Computed values

[Si(H₂SiO₄)(OH)₃]⁻ in aqueous solution, tetrahedral, singlet, ligand bound by 1 O, protonated at O ×2; ligand, in any protonation state: silicate; B3LYP-D4/C-PCM with no outer waters; bond length from Si to the ligand's O: 1.632 Å; shortest bond length from Si to hydroxide: 1.635 Å; longest bond length from Si to hydroxide: 1.641 Å